DFT results

When the point defect Tc_{In} in bixbyite indium(III) oxide (Ia3̄) (charge +3, spin 1/2, on the In site with 6 O at a mean 2.19 Å, about C2 symmetry, nucleus: In with 5 O at 2.08 to 2.20 Å, 3.48 Å from the atom with the most spin, mean of 2 alike) is calculated with r2SCAN on HSE06 geometries (remark: the sign means little, as η is near 1), the quadrupole coupling eQVzz/h of ¹¹⁵In is 77.0 MHz.
When the reaction Ru(CO)5* → Ru(CO)4* + CO* on Al-terminated RuAl(100) precovered with 6.2 CO per nm² (1.61 nm² cell) is calculated with RPBE//rev-vdW-DF2 (remark: the top lies below the separated reactants or products), the energy of the transition state less that on the clean surface, both relative to the gas is 0.77 eV.